[r2SCAN meta-GGA] rhombohedral Li2PbP2O7 (space group R32, No. 155): hole eff. mass (ab plane) = 3.6 m₀, hole effective mass along c = 2.8 m₀
[r2SCAN meta-GGA] tetragonal HfTiGe2O8 (space group I-4m2, No. 119): hole eff. mass (ab plane) = 1.7 m₀, hole effective mass along c = 4.1 m₀
[r²SCAN+rVV10] monoclinic Rb3Bi2SbTe6 (space group C2/m, No. 12): m* of holes at 2° from the a-axis = 0.99 m₀, m_h* (∥ b) = 1.2 m₀, hole eff. mass (2° from ab-plane normal) = 18 m₀
[r²SCAN+rVV10] monoclinic Tl2SeS4 (space group C2/m, No. 12): hole effective mass along c = 0.17 m₀, m_h* (∥ b) = 1.1 m₀, effective hole mass m_h along the reciprocal axis a* = 1.8 m₀
[r²SCAN+U] tetragonal cobalt manganese gallium oxide (CoMnGaO4) (space group P4122, No. 91): hole eff. mass (ab plane) = 4.8 m₀, hole effective mass along c = 20 m₀
[r²SCAN+rVV10] CuPt-ordered In2AsP (space group R3m): hole eff. mass (ab plane) = 0.32 m₀, hole effective mass along c = 0.97 m₀
[r2SCAN meta-GGA] orthorhombic LaAuOS (space group Cmme, No. 67): m_h* along a = 0.22 m₀, m_h* (∥ b) = 0.34 m₀, hole effective mass along c = 1.9 m₀
[r²SCAN+U] triclinic V2O3F3 (space group P1, No. 1): m* of holes at 19° from the a-axis = 29 m₀